Computed values

Formula	Case	Theory	Remark	Principal ¹⁷O hyperfine value (smallest in size) [MHz]	Principal ¹⁷O hyperfine value (middle in size) [MHz]	Principal ¹⁷O hyperfine value (largest in size) [MHz]	Core-polarization part of the isotropic ¹⁷O hyperfine coupling [MHz]
monoclinic HfO2	Br-on-O substitution, charge +2, spin 1/2, on the O site with 3 Hf at a mean 2.08 Å, about C1 symmetry, nucleus: O with 3 Hf at 2.08 to 2.14 Å, 5.29 Å from the atom with the most spin	hybrid DFT (HSE06)	this charge is never the stable one	-1.46	-1.50	-13.0	3.14